low-density a-InGaZnO4 (ρ = 5.53 g/cm³), In atom (neighbours O at 2.05, 2.11, 2.16, 2.20, 2.23 and 2.37 Å; nearest metal Zn at 2.97 Å), no defects, quench #7
functional: DFT-r2SCAN
remark: not checked against measurements; a learned potential made the glass
initial-state In 1s binding-energy shift (relative to its element's mean in the defect-free film): -0.09 eV